PtNiSi$_{2}$ (Pmc2$_{1}$, orthorhombic) ((100) in-plane biaxial strain of +1.5%) was studied in DFT-PBE, where its longest distance from Si to its first shell of neighbours equals 2.773 Å and its strain normal to the (100) plane equals -1.658 %.